{"compound": "NbMnPt2", "space_group": "P4/mmm, #123", "method": "r2SCAN meta-GGA", "shortest Nb–Mn distance [Å]": 2.77, "minimum Pt–Pt interatomic distance [Å]": 2.77}
{"compound": "VRhPdCu", "space_group": "P4mm, #99", "method": "r2SCAN meta-GGA", "largest spin magnetic moment in an atom-centered sphere [μB]": 0.99}
{"compound": "NbAu4Zn", "space_group": "P4/mmm", "method": "r2SCAN meta-GGA", "interband contribution to ε2 at 0.5 eV": 82, "interband contribution to ε2 at 0.75 eV": 45, "interband contribution to ε2 at 1 eV": 40, "interband contribution to ε2 at 1.25 eV": 31, "interband contribution to ε2 at 1.5 eV": 18, "interband contribution to ε2 at 2 eV": 11}
{"compound": "MgTi2Ir3", "space_group": "P4/mmm, #123", "method": "r2SCAN meta-GGA", "density of states at the Fermi energy including spin-orbit interaction [per eV per atom]": 0.52, "atomisation energy per atom including spin-orbit effects [eV per atom]": 5.87}
{"compound": "AgBO2", "space_group": "Cc, #9", "method": "r2SCAN meta-GGA", "pressure derivative of the band gap [meV/GPa]": 233, "calculated derivative of the band gap with respect to ln V [eV]": -2.45, "calculated direct band gap deformation potential ∂Eg,dir/∂ln V [eV]": -1.77, "bulk modulus under hydrostatic loading [GPa]": 10.5}
{"compound": "La2CuZn2", "space_group": "C2/m, #12", "method": "r2SCAN meta-GGA", "reflectivity at 450 nm [%]": 60, "reflectivity at 550 nm [%]": 64, "reflectivity at 633 nm [%]": 63, "reflectivity at 650 nm [%]": 63}
{"compound": "SrMg2MnH8", "space_group": "P-3m1", "method": "HSE06 hybrid DFT", "calculated minimum direct energy gap [eV]": 2.95}
{"compound": "FrLi2At3", "space_group": "Cmcm, #63", "method": "r2SCAN+rVV10", "distance to the convex hull [meV atom⁻¹]": 0.0, "density [g/cc]": 5.83, "energy of formation including the spin-orbit interaction [eV per atom]": -1.172}